| Formula | Symmetry | Case | Theory | Remark | Result |
|---|---|---|---|---|---|
| gas-phase dissociation SbH2(SiMe3)⁻ → SbH2⁻ + SiMe3 | - | - | ωB97M-V//ωB97X-D3(BJ) | not checked against measurements; the ion is at best metastable | energy of dissociation at 0 K 0.83 eV |
| bromine transfer from adsorbed TaNBr$_{2}$ to the N-terminated ε-TaN(10-11) surface to form adsorbed TaNBr | - | - | rev-vdW-DF2 | this method puts whole depositions too far uphill | reaction energy for separately adsorbed reactants and products -0.16 eV |
| InGaZnO$_{4}$ (amorphous, quench rate = 3 K/ps) | - | Zn atom (bonded to 4 O; 3.58 Å from the defect) at an O vacancy holding two H (charge +2; as one H on metal and a hydroxyl; the missing O was bonded to 2 In and 1 Ga; nearest metals Ga at 1.9 Å, In at 2.0 Å, In at 2.3 Å, Ga at 3.3 Å and Zn at 3.6 Å) | r²SCAN | not checked against measurements; a learned potential made the glass; without the cell's charged background, about 0.2 eV higher per unit of positive charge; with the core hole its sign may differ | Zn 1s binding energy shift in the initial-state approximation, relative to the Zn mean in the pristine film 0.38 eV; ΔE$_{B}$(Zn 1s, initial state) with respect to the same site in the defect-free cell 0.18 eV |
| 3C-SiC | F-43m, cubic | Ti incorporated on the Si sublattice (Ti$_{Si}$), neutral | r²SCAN | - | isotropic on-site force constant of Ti 24.9 eV/Å² |
| β-Si3N4(0001) with 6.0 NH2 and 6.0 NH per nm² | - | C atom (in C4H12NSi; bonded to 3 H and Si; one of 2 alike) of the adsorbed product of the step N-H* + SiMe2(NMe2)2 → N-SiMe2(NMe2)* + HNMe2, coverage 0.67 per nm² | r2SCAN on r2SCAN+rVV10 geometries | the product may have lower forms | C Bader charge (ground state) -0.72 e; atoms-in-molecules (AIM) charge on C with the core vacancy present and its charge counted -1.43 e; number of electrons gained by the adsorbate on core-hole formation from Bader analysis, which overestimates the charge transfer 0.11 |
| the reaction CH3CH2OH* + F* → CH3CH2O* + HF* on Mo(110) precovered with 10.7 F per nm² | - | 1.12 nm² cell | optB88-vdW//rev-vdW-DF2 | the same calculation in rev-vdW-DF2 missed its lab check on clean surfaces' barriers; the layer rearranges into a higher form than its reference, and a lower one may exist; the layer has a lower arrangement that the search missed | ΔE‡ from the separately adsorbed reactants 0.89 eV |
| vacant O site near the amorphous HfO$_{2}$/monolayer MoS$_{2}$ interface | - | 2.1 Å into the amorphous HfO2 from interface 1, at a site bonded to 3 Hf, Fermi level at the VBM of monolayer MoS2, against O2 molecules | HISS | one site in one model; a lower structure may be missing; not checked against measurements | defect formation energy E$_{f}$ for q = +2 -0.60 eV |
| an isolated pair of neutral Na and Tl atoms | - | lowest electronic state found | scalar-relativistic r2SCAN | - | highest occupied orbital eigenvalue ε$_{H}$ at 0.6 Å -6.90 eV; highest occupied orbital eigenvalue ε$_{H}$ at 0.7 Å -5.60 eV; highest occupied orbital eigenvalue ε$_{H}$ at 0.8 Å -4.94 eV; highest occupied orbital eigenvalue ε$_{H}$ at 0.9 Å -4.40 eV; highest occupied orbital eigenvalue ε$_{H}$ at 1 Å -4.58 eV; highest occupied orbital eigenvalue ε$_{H}$ at 1.1 Å -4.54 eV |
| pristine tungsten (100) surface | - | one impact of a neutral 15 eV He atom, incident along the normal, on a line that passes 1.19 Å from W at the top and 1.11 Å from W 1.5 Å below the top, slab at 0 K, at the moment of the greatest force on the projectile | PBEsol on r2SCAN geometries | not checked against measurements; one trajectory, not a mean | potential energy with respect to the substrate at rest and the projectile at infinite separation 9.60 eV |
| gas-phase DI channel e⁻ + CClI → 2e⁻ + CI⁺ + Cl | - | - | B2GP-PLYP-D3(BJ)//ωB97X-D3(BJ) | this method's mean absolute error is over its lab check's limit | thermodynamic energy threshold E$_{thr}$ at 0 K 11.79 eV |
| clean (0001) surface of ruthenium | - | reaction HfCp(OMe)3 → Hf(C5H5)(OMe)2* + OMe* (HfCp(OMe)3 = (cyclopentadienyl)trimethoxohafnium) at a full inhibitor layer of butanethiol (bound by BuSH → C4H9S* + ½ H2; 5.7 per nm²), less one molecule per cell,, 1.57 nm² cell, gas at 10 Pa | transition-state theory on r2SCAN+rVV10 | not checked against measurements; from a constrained structure, not a true saddle; the final products' energy is unknown; with estimated vibrations | log10(net TOF / s⁻¹) at 150 °C, without competing reactions -38.0; log10(net TOF / s⁻¹) at 250 °C, without competing reactions -31.8; log10(net TOF / s⁻¹) at 350 °C, without competing reactions -27.5 |
| acac adsorbed on Ni/Si-terminated NiSi(111) | - | acac: acetylacetonate | rev-vdW-DF2 | - | net Bader charge of the adsorbate -2.09 e; ΔΦ$_{ads}$ at an area of 1.16 nm² per adsorbate -0.50 eV; ω$_{max}$ of the adsorbate (harmonic) 3068 cm⁻¹ |
| otherwise clean Si(001)-2×1 with in-plane strain ε∥ = +3.0% | - | reaction SiH2* → SiH* + H* (decomposition of an adsorbed fragment; the group's H moves to a surface Si atom that is bonded to its site) bridging neighbouring atoms of two dimers in one row (Si and Si), 2.51 nm² cell | HSE06-D3(BJ)//r2SCAN+rVV10 | not checked against measurements; a bare dimer is flat rather than buckled in some state; a state with two lone dangling bonds may have a lower, spin-polarized form; on this stretched face a flat dimer may be lower; the reference surface isn't in its lowest form | net energy change on reaction, ΔE 0.14 eV |
| bromellite (BeO) | - | interstitial Ni (Ni$_{i}$) | DD-RSH-CAM | - | nearest-neighbour distance d$_{NN}$ of Ni (neighbour: O), charge +3 1.83 Å; nearest-neighbour distance d$_{NN}$ of Ni (neighbour: O), charge +2 1.85 Å; nearest-neighbour distance d$_{NN}$ of Ni (neighbour: O), charge +1 1.87 Å; nearest-neighbour distance d$_{NN}$ of Ni (neighbour: O), charge 0 1.75 Å; nearest-neighbour distance d$_{NN}$ of Ni (neighbour: O), charge -1 1.82 Å; nearest-neighbour distance d$_{NN}$ of Ni (neighbour: O), charge -2 1.76 Å |
| low quartz (SiO$_{2}$) | - | Zr incorporated on the Si sublattice (Zr$_{Si}$), charge -1, spin 1/2, about C2 symmetry, nucleus: Zr with 4 O at 2.00 to 2.02 Å, part of the defect and with the most spin | r2SCAN on HSE06 geometries | hardly checked against measurements for such a metal; a lower, rearranged state exists; the orbital term is left out, and may be large; the isotropic part lacks core polarization; in a test radical the isotropic part was over 25% off the all-electron value | ⁹¹Zr anisotropic hyperfine coupling constant b (A∥ = a + 2b) -3.49 MHz |
| gaseous WO2Cl2⁺ | - | doublet, cation of: dichlorodioxotungsten | ωB97X-D3(BJ) | - | W Hirshfeld charge 0.93 e; lowest O Hirshfeld atomic charge -0.12 e; most positive O net atomic charge by Hirshfeld partitioning -0.02 e; Hirshfeld net atomic charge on each chlorine 0.10 e; spin population (Hirshfeld) of the tungsten atom -0.10; lowest Hirshfeld atomic spin density among the O atoms 0.27 |
| cassiterite (SnO$_{2}$) | - | Ti incorporated on the Sn sublattice (Ti$_{Sn}$), neutral, 1e20 defects/cm³, averaged over directions | HSE06 (partly with r2SCAN force constants) + T-matrix and Boltzmann transport | the same calculation in r2SCAN missed its lab check | k$_{L}$ (T = 300 K, boundary scattering length 20 nm) 11.5 W m-1 K-1; k$_{L}$ (T = 300 K, boundary scattering length 100 nm) 21.7 W m-1 K-1; k$_{L}$ (T = 300 K, boundary scattering length 1000 nm) 34.1 W m-1 K-1 |
| 4H-SiC (P63mc) with Ga on 2.78% of the Si sites (1.3×10²¹ cm⁻³) | - | periodic array of neutral dopants, site beside 4 C (hexagonal), at the undoped r2SCAN lattice, site symmetry 3m, no spin-orbit coupling | HSE06 on r2SCAN geometries | this method missed its lab check; another form is close in energy, and other methods may prefer it | calculated doping-induced band gap change between the host-like band edges -0.145 eV |
| fragmentation of adsorbed CH$_{3}$C(C)CH into CH$_{3}$CC and CH adspecies on Si-terminated Mo$_{5}$Si$_{3}$(110) | - | - | r2SCAN+rVV10//rev-vdW-DF2 | not checked against measurements | reaction energy for separately adsorbed reactants and products -0.02 eV |
| 4-cation-layer unsupported (101) slab of anatase TiO$_{2}$ (space group I41/amd) | - | in-plane lattice relaxed, with areas as cut, bare | one-shot HSE06 on r2SCAN+rVV10 orbitals and geometries | not checked against measurements; one-shot gaps come out too wide in this compound; the k-mesh can miss a band edge | electron affinity (EA) based on the bulk conduction band edge, averaged over the top and bottom surfaces 4.33 eV |
| Si$_{0.5}$Ge$_{0.5}$(100)(2×1) at 1 ML H coverage (one H on each dimer atom) | - | reaction Ge-H* + PCl3 → Ge-Cl* + PHCl2, 1.22 nm² cell, gas at 10 Pa | transition-state theory on optB88-vdW//r2SCAN+rVV10 | r2SCAN+rVV10 missed its lab check on sticking probabilities; a lower path may exist; one random arrangement of the alloy | Arrhenius activation energy referenced to the adsorbed state at 250 °C 1.05 eV; base-10 logarithm of the unimolecular rate constant from the adsorbed state in s⁻¹ at 250 °C 1.9; log10 of the reverse rate constant in s⁻¹ at 250 °C -1.6; log10 of the reaction probability per surface collision at 250 °C -10.8 |
| Al | Fm-3m, cubic | Ti_Al-H_i pair, 108-site supercell, 1.79 Å apart, sharing 4 host neighbours, H beside 5 Al | r²SCAN | - | shortest H-Al interatomic distance 2.03 Å |
| (0001)-cut slab of B4 (wurtzite, P63mc) ZnO with 3 cationic layers and vacuum on both sides | - | 2×2 cell, with 2 × (F⁻ added on the positive face and H⁺ added on the negative face) per 36 Å² cell | r2SCAN+rVV10 | not checked against measurements | average Bader charge on the cations of cation plane 1, counting from the surface with positive polarization charge 1.32 e; average Bader charge on the cations of cation plane 2, counting from the surface with positive polarization charge 1.27 e; average Bader charge on the cations of cation plane 3, counting from the surface with positive polarization charge 1.26 e |
| bare TiN(100) slab | - | reaction RuCp2 → C10H9Ru* + H* (by C-H scission, on the surface's metal atoms; RuCp2 = bis(cyclopentadienyl)ruthenium) at a full inhibitor layer of butanethiol (bound by BuSH → C4H9S* + ½ H2; 5.6 per nm²), less one molecule per cell,, 1.78 nm² cell, gas at 10 Pa | transition-state theory on optB88-vdW//r2SCAN+rVV10 | not checked against measurements; from a constrained structure, not a true saddle; the final products' energy is unknown; the reference layer relaxed to a lower form; with estimated vibrations | log10(net TOF / s⁻¹) at 150 °C, without competing reactions -41.6; log10(net TOF / s⁻¹) at 250 °C, without competing reactions -33.6; log10(net TOF / s⁻¹) at 350 °C, without competing reactions -28.1 |